{"compound": "Ga3In5Te3Se5", "space_group": "Cm, no. 8", "system": "-1% axial strain in the [010] direction", "method": "LDA", "volume [Å³/atom]": 29}
{"compound": "TaSiGeC", "space_group": "R3m, no. 160", "method": "PET-OMAD-S (machine-learned potential)", "volume [Å³/atom]": 17}